Simulation summary

crystal & space group & case & functional & remark & E_vac − E_CBM [eV] \\
\hline
(112̄0)-oriented CdPbSTe surface & No. 160 & slab thickness = 6.3 Å & PBEsol & - & 3.25 \\
AgZnPS4 & I-4 & (100) surface, 14.2 Å film & PBEsol & - & 3.73 \\
TiSi2C3 & P3m1 & (11-20) surface, 9.4 Å film & r2SCAN & - & 3.82 \\
CaO₆S₂ & No. 146 & free-standing 2D crystal, 2 ML & HSE06+D3 & - & 1.92 \\
(112̄0)-oriented ordered Cd₀.₈Zn₀.₂O surface & No. 160 & slab thickness = 5.2 Å & vdW-DF-C09 & - & 4.50 \\
(100)-oriented ordered TlBr₀.₈I₀.₂ surface & No. 12 & slab thickness = 13.5 Å & r2SCAN & - & 2.85 \\
La2GeS5 & Pbam & (100) surface, 7.7 Å film & r2SCAN+rVV10 & - & 5.40 \\
ordered Hf₀.₅Zr₀.₅SnS₄ & - & thin (100)-oriented layer, with a thickness of about 12 Å & optB88-vdW & - & 5.84 \\
(010)-oriented ClMnS₂Sb surface & No. 62 & slab thickness = 5.7 Å & r2SCAN & not the ground state & 4.58 \\
(110)-oriented Mg₂N₃Ta surface & No. 15 & slab thickness = 9.9 Å & r2SCAN & - & 2.13 \\
I₂OTh & No. 160 & free-standing 2D crystal, 2 ML & LDA & - & 4.51 \\
Zn3SeTe2 & Cc & (010) surface, 18.8 Å film & PBEsol & - & 3.80 \\
(100)-oriented AlBaFSi surface & No. 129 & slab thickness = 8.4 Å & HISS & - & 3.06 \\
NaAcTe2 & R-3m & (11-20) surface, 4.7 Å film & r2SCAN & - & 2.36 \\
(112̄0)-oriented IPSrZr surface & No. 160 & slab thickness = 8.1 Å & rMS-RPBEl & - & 2.00 \\
(010)-oriented BaCoO₅Ta surface & No. 15 & slab thickness = 9.5 Å & HSE06 & - & 3.68 \\